Simulation summary

r2SCAN+rVV10 shifted to the HSE06 gap run on orthorhombic Ba4OP2 [Cmce, no. 64] finished: long-wavelength index of refraction = 2.64, electronic contribution to the dielectric constant = 6.97, refractive index at 589 nm = 3.18, double refraction at long wavelengths = 0.172, double refraction for 589 nm light = 0.313, direct absorption edge (α = 1 μm⁻¹) = 1.66 eV
r2SCAN+rVV10 shifted to the HSE06 gap run on monoclinic Cl2Cu2IRb [P2_1/m, no. 11] finished: long-wavelength index of refraction = 1.94, electronic contribution to the dielectric constant = 3.77, refractive index at 589 nm = 2.00, double refraction at long wavelengths = 0.064, double refraction for 589 nm light = 0.080, Abbe's number = 23
r2SCAN shifted to the HSE06 gap run on orthorhombic BiF5Mg [Immm, no. 71] finished: long-wavelength index of refraction = 1.57, electronic contribution to the dielectric constant = 2.47, refractive index at 589 nm = 1.59, double refraction at long wavelengths = 0.034, double refraction for 589 nm light = 0.031, Abbe's number = 42
r2SCAN+rVV10 shifted to the HSE06 gap run on rhombohedral ClFr2H [R-3m, no. 166] finished: long-wavelength index of refraction = 1.69, electronic contribution to the dielectric constant = 2.85, refractive index at 589 nm = 1.73, double refraction at long wavelengths = 0.004, double refraction for 589 nm light = 0.006, Abbe's number = 25
r2SCAN+rVV10 shifted to the HSE06 gap run on triclinic C18H18O2 [P-1, no. 2] finished: long-wavelength index of refraction = 1.75, electronic contribution to the dielectric constant = 3.07, refractive index at 589 nm = 1.79, double refraction at long wavelengths = 0.367, double refraction for 589 nm light = 0.412, Abbe's number = 26
r2SCAN shifted to the HSE06 gap run on orthorhombic Ca3GaN3 [Cmcm, no. 63] finished: long-wavelength index of refraction = 2.47, electronic contribution to the dielectric constant = 6.08, refractive index at 589 nm = 2.84, double refraction at long wavelengths = 0.484, double refraction for 589 nm light = 0.863, direct absorption edge (α = 1 μm⁻¹) = 1.41 eV
r2SCAN+rVV10 shifted to the HSE06 gap run on Tl2ErYSe4 [P2/m] finished: long-wavelength index of refraction = 2.72, electronic contribution to the dielectric constant = 7.37, refractive index at 589 nm = 2.95, double refraction at long wavelengths = 0.107, double refraction for 589 nm light = 0.138, direct absorption edge (α = 1 μm⁻¹) = 2.98 eV
r2SCAN+rVV10 shifted to the HSE06 gap run on Cs3RbMg2Br8 [P-3m1] finished: long-wavelength index of refraction = 1.64, electronic contribution to the dielectric constant = 2.68, refractive index at 589 nm = 1.66, double refraction at long wavelengths = 0.030, double refraction for 589 nm light = 0.032, Abbe's number = 38
r2SCAN shifted to the HSE06 gap run on Sr3Y2UN6 [C2/m] finished: long-wavelength index of refraction = 2.56, electronic contribution to the dielectric constant = 6.55, refractive index at 589 nm = 2.84, double refraction at long wavelengths = 0.089, double refraction for 589 nm light = 0.143, direct absorption edge (α = 1 μm⁻¹) = 2.44 eV
r2SCAN+U+rVV10 shifted to the HSE06 gap run on Cs3WCl7 [P4/mbm] finished: long-wavelength index of refraction = 1.83, electronic contribution to the dielectric constant = 3.35, refractive index at 589 nm = 1.90, double refraction at long wavelengths = 0.028, double refraction for 589 nm light = 0.036, direct absorption edge (α = 1 μm⁻¹) = 2.76 eV
r2SCAN+U shifted to the HSE06 gap run on K2CoPt2O6 [C2/m] finished: long-wavelength index of refraction = 2.16, electronic contribution to the dielectric constant = 4.67, refractive index at 589 nm = 2.25, double refraction at long wavelengths = 0.310, double refraction for 589 nm light = 0.367, Abbe's number = 16
r2SCAN+U shifted to the HSE06 gap run on monoclinic AlCuFeO4 [P2_1, no. 4] finished: long-wavelength index of refraction = 2.07, electronic contribution to the dielectric constant = 4.28, refractive index at 589 nm = 2.15, double refraction at long wavelengths = 0.099, double refraction for 589 nm light = 0.114, Abbe's number = 15
r2SCAN+U shifted to the HSE06 gap run on Na3UO4 [I4/mmm] finished: long-wavelength index of refraction = 1.82, electronic contribution to the dielectric constant = 3.33, refractive index at 589 nm = 1.86, double refraction at long wavelengths = 0.101, double refraction for 589 nm light = 0.100, Abbe's number = 36
r2SCAN+U+rVV10 shifted to the HSE06 gap run on triclinic Br6Na2TlV [P1, no. 1] finished: long-wavelength index of refraction = 1.96, electronic contribution to the dielectric constant = 3.83, refractive index at 589 nm = 2.13, double refraction at long wavelengths = 0.029, double refraction for 589 nm light = 0.125, direct absorption edge (α = 1 μm⁻¹) = 2.26 eV
r2SCAN+rVV10 shifted to the HSE06 gap run on tetragonal BrCs2I5Re [I4mm, no. 107] finished: long-wavelength index of refraction = 2.18, electronic contribution to the dielectric constant = 4.76, refractive index at 589 nm = 2.44, double refraction at long wavelengths = 0.070, double refraction for 589 nm light = 0.123, direct absorption edge (α = 1 μm⁻¹) = 2.42 eV
r2SCAN+U shifted to the HSE06 gap run on orthorhombic BaO11V6 [Cmcm, no. 63] finished: long-wavelength index of refraction = 2.83, electronic contribution to the dielectric constant = 8.00, refractive index at 589 nm = 2.66, double refraction at long wavelengths = 0.280, double refraction for 589 nm light = 0.393, direct absorption edge (α = 1 μm⁻¹) = 1.48 eV
r2SCAN+rVV10 shifted to the HSE06 gap run on orthorhombic AsCaNSr2 [Imma, no. 74] finished: long-wavelength index of refraction = 2.66, electronic contribution to the dielectric constant = 7.10, refractive index at 589 nm = 2.99, double refraction at long wavelengths = 0.155, double refraction for 589 nm light = 0.087, direct absorption edge (α = 1 μm⁻¹) = 1.26 eV
r2SCAN+U+rVV10 shifted to the HSE06 gap run on CsCaMnCl5 [C2/c] finished: long-wavelength index of refraction = 1.63, electronic contribution to the dielectric constant = 2.66, refractive index at 589 nm = 1.65, double refraction at long wavelengths = 0.019, double refraction for 589 nm light = 0.021, Abbe's number = 44
r2SCAN shifted to the HSE06 gap run on orthorhombic Mg3O7Ti2 [Cmc2_1, no. 36] finished: long-wavelength index of refraction = 2.08, electronic contribution to the dielectric constant = 4.33, refractive index at 589 nm = 2.14, double refraction at long wavelengths = 0.020, double refraction for 589 nm light = 0.020, Abbe's number = 24
r2SCAN+rVV10 shifted to the HSE06 gap run on monoclinic Cs2Li2Te4Th [C2/m, no. 12] finished: long-wavelength index of refraction = 2.38, electronic contribution to the dielectric constant = 5.69, refractive index at 589 nm = 2.66, double refraction at long wavelengths = 0.107, double refraction for 589 nm light = 0.192, direct absorption edge (α = 1 μm⁻¹) = 2.36 eV
r2SCAN shifted to the HSE06 gap + SOC run on rhombohedral BiBr6InTl2 [R3, no. 146] finished: long-wavelength index of refraction = 2.39, electronic contribution to the dielectric constant = 5.73, refractive index at 589 nm = 2.94, double refraction at long wavelengths = 0.088, double refraction for 589 nm light = 0.168, direct absorption edge (α = 1 μm⁻¹) = 1.62 eV
r2SCAN shifted to the HSE06 gap run on tetragonal AtBiO2Pb [I4mm, no. 107] finished: long-wavelength index of refraction = 2.65, electronic contribution to the dielectric constant = 7.03, refractive index at 589 nm = 2.94, double refraction at long wavelengths = 0.151, double refraction for 589 nm light = 0.292, direct absorption edge (α = 1 μm⁻¹) = 2.39 eV
r2SCAN shifted to the HSE06 gap run on orthorhombic O5SnSr2Zn [Cmc2_1, no. 36] finished: long-wavelength index of refraction = 1.91, electronic contribution to the dielectric constant = 3.63, refractive index at 589 nm = 1.94, double refraction at long wavelengths = 0.054, double refraction for 589 nm light = 0.055, Abbe's number = 32
r2SCAN+U shifted to the HSE06 gap run on orthorhombic O9P3V [P2_12_12_1, no. 19] finished: long-wavelength index of refraction = 1.66, electronic contribution to the dielectric constant = 2.75, refractive index at 589 nm = 1.68, double refraction at long wavelengths = 0.027, double refraction for 589 nm light = 0.031, Abbe's number = 53
r2SCAN shifted to the HSE06 gap run on SrLa2SnN4 [Cmcm] finished: long-wavelength index of refraction = 2.56, electronic contribution to the dielectric constant = 6.53, refractive index at 589 nm = 2.86, double refraction at long wavelengths = 0.087, double refraction for 589 nm light = 0.128, direct absorption edge (α = 1 μm⁻¹) = 2.18 eV
r2SCAN+rVV10 shifted to the HSE06 gap run on Na4Sc3CrTe8 [R-3m] finished: long-wavelength index of refraction = 2.95, electronic contribution to the dielectric constant = 8.70, refractive index at 589 nm = 3.39, double refraction at long wavelengths = 0.387, double refraction for 589 nm light = 0.620, direct absorption edge (α = 1 μm⁻¹) = 1.13 eV
r2SCAN shifted to the HSE06 gap + SOC run on KLuPo2 [R-3m] finished: long-wavelength index of refraction = 2.86, electronic contribution to the dielectric constant = 8.16, refractive index at 589 nm = 3.93, double refraction at long wavelengths = 0.300, double refraction for 589 nm light = 0.897, direct absorption edge (α = 1 μm⁻¹) = 1.50 eV
r2SCAN+U shifted to the HSE06 gap run on TiF3 [Cmmm] finished: long-wavelength index of refraction = 1.49, electronic contribution to the dielectric constant = 2.22, refractive index at 589 nm = 1.52, double refraction at long wavelengths = 0.016, double refraction for 589 nm light = 0.030, direct absorption edge (α = 1 μm⁻¹) = 2.88 eV
r2SCAN+rVV10 shifted to the HSE06 gap run on monoclinic Ag2I8Np [C2/m, no. 12] finished: long-wavelength index of refraction = 2.29, electronic contribution to the dielectric constant = 5.26, refractive index at 589 nm = 2.61, double refraction at long wavelengths = 0.390, double refraction for 589 nm light = 0.773, direct absorption edge (α = 1 μm⁻¹) = 1.85 eV
r2SCAN+U+rVV10 shifted to the HSE06 gap run on Cs2KMn3Cl9 [R3m] finished: long-wavelength index of refraction = 1.74, electronic contribution to the dielectric constant = 3.03, refractive index at 589 nm = 1.77, double refraction at long wavelengths = 0.014, double refraction for 589 nm light = 0.015, Abbe's number = 42
r2SCAN+U shifted to the HSE06 gap run on monoclinic CeCl6RbSc [C2/c, no. 15] finished: long-wavelength index of refraction = 1.81, electronic contribution to the dielectric constant = 3.28, refractive index at 589 nm = 1.59, double refraction at long wavelengths = 0.465, double refraction for 589 nm light = 0.244, direct absorption edge (α = 1 μm⁻¹) = 1.46 eV
r2SCAN shifted to the HSE06 gap run on orthorhombic Ag6O4Sr [Pnna, no. 52] finished: long-wavelength index of refraction = 2.47, electronic contribution to the dielectric constant = 6.12, refractive index at 589 nm = 2.72, double refraction at long wavelengths = 0.029, double refraction for 589 nm light = 0.061, direct absorption edge (α = 1 μm⁻¹) = 2.34 eV